Q: What does DFT-r2SCAN give for WHfSi$_{2}$ (No. 11)?
A: The average distance from the Hf site to its 7 nearest neighbors is 2.697 Å.